La3(TeO6)(BO3) [P63] / DFT (r2SCAN) / √⟨u²⟩ per Cartesian component for La at 298 K: 0.071 angstrom / √⟨u²⟩ per Cartesian component for B at 298 K: 0.077 angstrom / √⟨u²⟩ per Cartesian component for Te at 298 K: 0.062 angstrom / √⟨u²⟩ per Cartesian component for O at 298 K: 0.093 angstrom
paralaurionite (lead hydroxychloride) / r2SCAN+rVV10 / √⟨u²⟩ per Cartesian component for Pb at 298 K: 0.129 angstrom / √⟨u²⟩ per Cartesian component for O at 298 K: 0.125 angstrom / √⟨u²⟩ per Cartesian component for H at 298 K: 0.210 angstrom / √⟨u²⟩ per Cartesian component for Cl at 298 K: 0.148 angstrom
W2CrLiO8 [C2/c] / r2SCAN+U / √⟨u²⟩ per Cartesian component for Li at 298 K: 0.134 angstrom / √⟨u²⟩ per Cartesian component for Cr at 298 K: 0.059 angstrom / √⟨u²⟩ per Cartesian component for W at 298 K: 0.058 angstrom / √⟨u²⟩ per Cartesian component for O at 298 K: 0.075 angstrom
SrY2O4 [Pnma] / DFT (r2SCAN) / √⟨u²⟩ per Cartesian component for Sr at 298 K: 0.080 angstrom / √⟨u²⟩ per Cartesian component for Y at 298 K: 0.065 angstrom / √⟨u²⟩ per Cartesian component for O at 298 K: 0.082 angstrom
Bi2AcLi2Na [P-3m1] / r2SCAN+rVV10 / √⟨u²⟩ per Cartesian component for Na at 298 K: 0.137 angstrom / √⟨u²⟩ per Cartesian component for Li at 298 K: 0.143 angstrom / √⟨u²⟩ per Cartesian component for Ac at 298 K: 0.095 angstrom / √⟨u²⟩ per Cartesian component for Bi at 298 K: 0.096 angstrom
perovskite calcium zirconium sulfide / DFT (r2SCAN) / √⟨u²⟩ per Cartesian component for Ca at 298 K: 0.117 angstrom / √⟨u²⟩ per Cartesian component for Zr at 298 K: 0.089 angstrom / √⟨u²⟩ per Cartesian component for S at 298 K: 0.099 angstrom
Ru2Bi4O11 [P-1] / DFT (r2SCAN) / √⟨u²⟩ per Cartesian component for Bi at 298 K: 0.084 angstrom / √⟨u²⟩ per Cartesian component for Ru at 298 K: 0.061 angstrom / √⟨u²⟩ per Cartesian component for O at 298 K: 0.093 angstrom
CsSn [P-43n] / DFT (r2SCAN) / √⟨u²⟩ per Cartesian component for Cs at 298 K: 0.203 angstrom / √⟨u²⟩ per Cartesian component for Sn at 298 K: 0.178 angstrom
Pd2CoTe2 [Ibam] / DFT (r2SCAN) / √⟨u²⟩ per Cartesian component for Co at 298 K: 0.079 angstrom / √⟨u²⟩ per Cartesian component for Pd at 298 K: 0.098 angstrom / √⟨u²⟩ per Cartesian component for Te at 298 K: 0.082 angstrom
Co3GdB2 [P6/mmm] / DFT (r2SCAN) / √⟨u²⟩ per Cartesian component for Gd at 298 K: 0.066 angstrom / √⟨u²⟩ per Cartesian component for Co at 298 K: 0.059 angstrom / √⟨u²⟩ per Cartesian component for B at 298 K: 0.070 angstrom
Nd3UO6Cl3 [P63/m] / DFT (r2SCAN) / √⟨u²⟩ per Cartesian component for Nd at 298 K: 0.080 angstrom / √⟨u²⟩ per Cartesian component for U at 298 K: 0.068 angstrom / √⟨u²⟩ per Cartesian component for O at 298 K: 0.087 angstrom / √⟨u²⟩ per Cartesian component for Cl at 298 K: 0.104 angstrom
GaSrS3 [P-1] / DFT (r2SCAN) / √⟨u²⟩ per Cartesian component for Sr at 298 K: 0.131 angstrom / √⟨u²⟩ per Cartesian component for Ga at 298 K: 0.111 angstrom / √⟨u²⟩ per Cartesian component for S at 298 K: 0.125 angstrom
Ga2(HPO3)3 [P63/m] / DFT (r2SCAN) / √⟨u²⟩ per Cartesian component for Ga at 298 K: 0.094 angstrom / √⟨u²⟩ per Cartesian component for H at 298 K: 0.163 angstrom / √⟨u²⟩ per Cartesian component for P at 298 K: 0.086 angstrom / √⟨u²⟩ per Cartesian component for O at 298 K: 0.111 angstrom
Li3GaN2 [Ia-3] / DFT (r2SCAN) / √⟨u²⟩ per Cartesian component for Li at 298 K: 0.096 angstrom / √⟨u²⟩ per Cartesian component for Ga at 298 K: 0.061 angstrom / √⟨u²⟩ per Cartesian component for N at 298 K: 0.069 angstrom
RuSbO4 [P21/c] / DFT (r2SCAN) / √⟨u²⟩ per Cartesian component for Ru at 298 K: 0.048 angstrom / √⟨u²⟩ per Cartesian component for Sb at 298 K: 0.049 angstrom / √⟨u²⟩ per Cartesian component for O at 298 K: 0.072 angstrom
PdLi2H2 [I4/mmm] / DFT (r2SCAN) / √⟨u²⟩ per Cartesian component for Li at 298 K: 0.125 angstrom / √⟨u²⟩ per Cartesian component for Pd at 298 K: 0.092 angstrom / √⟨u²⟩ per Cartesian component for H at 298 K: 0.176 angstrom
LaGaOS2 [Pbcm] / DFT (r2SCAN) / √⟨u²⟩ per Cartesian component for La at 298 K: 0.087 angstrom / √⟨u²⟩ per Cartesian component for Ga at 298 K: 0.080 angstrom / √⟨u²⟩ per Cartesian component for O at 298 K: 0.083 angstrom / √⟨u²⟩ per Cartesian component for S at 298 K: 0.092 angstrom
α-lanthanum sulfide / r2SCAN+rVV10 / √⟨u²⟩ per Cartesian component for La at 298 K: 0.081 angstrom / √⟨u²⟩ per Cartesian component for S at 298 K: 0.089 angstrom
DyK3Si2O7 [P63/mcm] / DFT (r2SCAN) / √⟨u²⟩ per Cartesian component for K at 298 K: 0.124 angstrom / √⟨u²⟩ per Cartesian component for Dy at 298 K: 0.065 angstrom / √⟨u²⟩ per Cartesian component for Si at 298 K: 0.069 angstrom / √⟨u²⟩ per Cartesian component for O at 298 K: 0.109 angstrom
DyBi2O4Br [P4/mmm] / DFT (r2SCAN) / √⟨u²⟩ per Cartesian component for Dy at 298 K: 0.076 angstrom / √⟨u²⟩ per Cartesian component for Bi at 298 K: 0.075 angstrom / √⟨u²⟩ per Cartesian component for O at 298 K: 0.084 angstrom / √⟨u²⟩ per Cartesian component for Br at 298 K: 0.121 angstrom
MnCo5Se8 [F-43m] / DFT (r2SCAN) / √⟨u²⟩ per Cartesian component for Co at 298 K: 0.073 angstrom / √⟨u²⟩ per Cartesian component for Mn at 298 K: 0.086 angstrom / √⟨u²⟩ per Cartesian component for Se at 298 K: 0.076 angstrom
Au3Er3Sb4 [I-43d] / DFT (r2SCAN) / √⟨u²⟩ per Cartesian component for Er at 298 K: 0.095 angstrom / √⟨u²⟩ per Cartesian component for Au at 298 K: 0.095 angstrom / √⟨u²⟩ per Cartesian component for Sb at 298 K: 0.084 angstrom
Sr4TeSe3 [P2/c] / r2SCAN+rVV10 / √⟨u²⟩ per Cartesian component for Sr at 298 K: 0.101 angstrom / √⟨u²⟩ per Cartesian component for Te at 298 K: 0.097 angstrom / √⟨u²⟩ per Cartesian component for Se at 298 K: 0.099 angstrom
MgBa3Sb2O9 [P-3m1] / DFT (r2SCAN) / √⟨u²⟩ per Cartesian component for Ba at 298 K: 0.071 angstrom / √⟨u²⟩ per Cartesian component for Mg at 298 K: 0.073 angstrom / √⟨u²⟩ per Cartesian component for Sb at 298 K: 0.051 angstrom / √⟨u²⟩ per Cartesian component for O at 298 K: 0.084 angstrom